compound & space group & case & method & remark & result \\
\hline
ordered GaP$_{0.75}$Sb$_{0.25}$ & Cm, no. 8 & - & vdW-DF3-opt1 & doubtful: it includes the strain energy of another functional's geometry & formation energy -0.3 eV atom⁻¹ \\
SrZn4Ge3 & P4/mmm & neutral Ge vacancy (5-fold site), 32-atom cell & r2SCAN & - & average outward movement of the atoms coordinating the defect site -0.262 Å; maximum host-atom displacement Δr$_{max}$ 0.296 Å \\
CGeSi & Cm, no. 8 & - & r²SCAN+D3(BJ)-ATM & - & density of states within about 0.4 eV of the Fermi energy 0.097 states/eV per atom \\
RuZnZr$_{2}$ & P4/mmm, no. 123 & osmium-on-ruthenium substitution ($\mathrm{Os_{Ru}}$), sublattice concentration 1/8 & r2SCAN & - & a-axis lattice constant 3.274 Å; c-axis lattice parameter 6.673 Å; ⟨d$_{NN}$⟩ (dopant site, 8-fold coordination) 2.827 Å; atomic volume change ΔΩ/Ω$_{0}$ 0.070 % \\
AlV$_{3}$Zr$_{2}$ & R$\bar{3}$m, no. 166 & silicon-on-aluminum substitution ($\mathrm{Si_{Al}}$), sublattice concentration 1/4 & PBEsol & - & density of states within about 0.4 eV of the Fermi energy 1.466 states/eV per atom \\
CHf$_{2}$Se MAX phase & - & - & PET-MAD-S 1.6 (machine-learned potential) & - & single-crystal elastic constant C44 134.5 GPa; Poisson's ratio (Hill) 0.190; longitudinal wave speed c$_{L}$ in a polycrystal 5.169 km/s; S-wave velocity of the polycrystalline material 3.199 km/s; Debye temperature from elastic wave velocities 418.8 K \\
GeMoSi (100) & P4/nmm, no. 129 & slab thickness = 5.1 Å & PBEsol+DMFT & - & largest persistent d-electron local moment in the paramagnet 0.212 μ_B; instantaneous d-shell moment (maximum over sites) 1.780 μ_B \\
Au$_{2}$BaCa$_{2}$ (010) & Cmc2$_{1}$, no. 36 & slab thickness = 14.6 Å & HSE03+SOC & - & work function φ 2.7 eV \\
KVSe2 & P63/mmc & (11-20) surface, 8.7 Å film & PBEsol & doubtful: the cells may differ in a second way, such as a distortion that only some of them made, so their differences needn't come from the stated change & work function φ 3.0 eV \\
AgHfZn (11$\bar{2}$0) & P$\bar{6}$m2, no. 187 & slab thickness = 11.3 Å & r2SCAN & - & work function φ 4.5 eV \\
CrP$_{8}$Ti & C2, no. 5 & - & r2SCAN & doubtful & density ρ 3.531 g/cm3; average nearest-neighbor distance 2.236 Å; a-axis lattice constant 5.292 Å; unit cell dimension b 11.06 Å; c-axis lattice parameter 6.004 Å; angle β between the conventional lattice vectors a and c 111.5 deg \\
Cs2LiIrBr6 & P-3m1 & Te substituting for Br, 1 in 18 & HSE06 & - & a-axis lattice constant 7.722 Å; c-axis lattice parameter 6.572 Å; ⟨d$_{NN}$⟩ (dopant site, 2-fold coordination) 2.749 Å; atomic volume change ΔΩ/Ω$_{0}$ 1.577 % \\